DFT results

three-coordinate As bonded to three Ge atoms in place of a dangling-bond Ge near the GeO₂/Ge(001) boundary, 1.4 Å into the Ge from interface 2 | r2SCAN (remark: one site in one model; not checked against measurements) | passivation reaction energy (negative if exothermic) exchanging atoms with grey As and Ge (Fermi level at mid-gap of Ge) -0.61 eV